Simulation summary

* gas-phase dissociative ionization e⁻ + Zn(acac) → Zn⁺ + acac + 2 e⁻, acac: acetylacetonato: PBE0-D3(BJ)//ωB97X-D3(BJ) (remark: not checked against measurements) thermodynamic threshold (T = 0 K) 11.00 eV
* the gas-phase dissociative ionization e⁻ + GaCl2(OSiH3) → GaCl(OSiH3) + Cl⁺ + 2 e⁻: B2GP-PLYP-D3(BJ)//ωB97X-D3(BJ) (remark: not checked against measurements) thermodynamic threshold (T = 0 K) 17.04 eV
* dissociative electron capture by gaseous IrHF$_{3}$ to give IrF$_{3}$ + H⁻: PBE0-D3(BJ)//ωB97X-D3(BJ) (remark: not checked against measurements) thermodynamic threshold (T = 0 K) 1.86 eV
* gas-phase dissociative electron attachment e⁻ + SiPh(OMe)2 → Si(OMe)2 + Ph⁻: r2SCAN-D4//ωB97X-D3(BJ) (remark: not checked against measurements) thermodynamic threshold (T = 0 K) 1.35 eV